{"compound": "P2 Si1 Te3 Y6", "space_group": "C2/m, monoclinic", "method": "r²SCAN+rVV10", "modulus of rigidity [GPa]": 49.3, "modulus of elasticity in tension [GPa]": 121, "Poisson's ratio (μ)": 0.23, "volumetric mass density [g/cm^3]": 5.32, "B [GPa]": 75.1, "A_U": 0.76}
{"compound": "Na3MnZr2Se6", "space_group": "C2/m", "method": "r²SCAN", "average QTAIM charge of Na [e]": 0.86, "average QTAIM charge of Mn [e]": 1.18, "average QTAIM charge of Zr [e]": 1.98, "average QTAIM charge of Se [e]": -1.29}
{"compound": "Ag2 Cl2 F2 Pd1", "space_group": "Cmce, orthorhombic", "method": "r²SCAN", "distance between the nearest palladium and fluorine atoms [angstrom]": 1.97, "distance between the nearest palladium and chlorine atoms [angstrom]": 2.31, "distance between the nearest silver and fluorine atoms [angstrom]": 2.37}
{"compound": "Ce1 Ge4 Mn2 O12", "space_group": "P4/nbm, tetragonal", "method": "r²SCAN+U", "net magnetic moment μ [μ_B/atom]": 0.0}
{"compound": "BaAg2In2 intermetallic", "space_group": "C2/c, monoclinic", "method": "r²SCAN", "optical absorption per unit volume of a small spherical particle in water between 400 and 700 nm [μm²/μm³]": 24, "optical absorption per unit volume of a small spherical particle in water between 700 and 1350 nm [μm²/μm³]": 5.8}
{"compound": "yttrium hafnium sulfide Y2HfS5", "space_group": "Pnma, orthorhombic", "method": "r²SCAN", "incompressibility [GPa]": 92}
{"compound": "cesium sodium manganese bromide Cs4NaMn3Br12", "space_group": "Im-3m, cubic", "method": "r²SCAN+U+rVV10", "distance between the nearest manganese and bromine atoms [angstrom]": 2.55, "distance between the nearest sodium and bromine atoms [angstrom]": 2.85, "distance between the nearest cesium and bromine atoms [angstrom]": 3.81}
{"compound": "KSr2AcTe4", "space_group": "P2/m", "method": "r²SCAN+rVV10", "electron effective mass [m0]": 0.43}
{"compound": "C12H11Cl3N3Ru", "space_group": "P-1, triclinic", "method": "r²SCAN+rVV10 shifted to the HSE06 gap", "refractive index (589 nm, 35° from c)": 1.82, "n (λ = 589 nm, E at 30° to b)": 2.01, "refractive index at 589 nm in a direction 27° from the a axis": 2.09}
{"compound": "yttrium zirconium nitride Y4ZrN5", "space_group": "I4/m, tetragonal", "method": "r²SCAN", "unscreened intraband plasma energy [eV]": 4.03, "lowest bare plasma energy over all polarisations [eV]": 3.93, "energy of the lowest plasmon mode [eV]": 1.62, "transparency bandwidth above the plasmon resonance [eV]": 0.82, "solar absorptance α_s (opaque) [%]": 57, "daylight transmission at 10 nm thickness [%]": 88}
{"compound": "AgPd2Te4", "space_group": "Fd-3m", "method": "r²SCAN+rVV10", "optical absorption per unit volume of a small spherical particle in water between 400 and 700 nm [μm²/μm³]": 23, "optical absorption per unit volume of a small spherical particle in water between 700 and 1350 nm [μm²/μm³]": 6.3}
{"compound": "Y5Ga2Bi intermetallic", "space_group": "I4/mcm, tetragonal", "method": "r²SCAN", "computed band gap including spin-orbit coupling [eV]": 0.00}